First-principles data

low-density amorphous InGaZnO4 (5.24 g/cm³), O atom (neighbours Ga at 1.84 Å (which has 4 O), Ga at 1.84 Å (4 O), In at 2.50 Å (5 O); 2.35 Å from the defect) at interstitial H (charge -1; as H on metal; nearest metals In at 1.8 Å, In at 1.9 Å, Zn at 2.6 Å, Ga at 2.8 Å and In at 3.4 Å) by HSE06 ΔSCF on r2SCAN geometries (remark: not checked against measurements; a learned potential made the glass; usually not the lowest form at this charge; includes a lasting rearrangement of the glass; without the cell's charged background, about 0.2 eV higher per unit of positive charge) -> core-electron binding energy shift ΔCEBE of O 1s from the O mean in the defect-free film -0.14 eV
α-cristobalite SiO2(101) with 4.9 Q³ silanols/nm², O atom (in a molecule with no bond to the surface; bonded to C; accepting 2 H bonds from O) of intact adsorbed HCOOH, surface coverage 0.61 nm⁻² by HSE06 ΔSCF on r2SCAN+rVV10 geometries (remark: not checked against measurements) -> chemical shift ΔEb of the oxygen 1s binding energy relative to oxygen bonded to carbon in HCOOH vapour -0.17 eV